Calculated properties

compound & case & functional & remark & E_final − E_initial (relaxed slab + outgoing species at rest vs. untouched slab + free projectile) [eV] \\
\hline
Si(100)-(2×1), with one H on each dimer atom, after 3.4 exchanges per nm² of H for F & one impact of a neutral 25 eV Ar atom, incident along the normal, on a line that passes 1.44 Å from F 1.5 Å above the top and 1.75 Å from Si at the top, slab at 0 K & RPBE on r2SCAN geometries & not checked against measurements; one trajectory, not a mean & 2.27 \\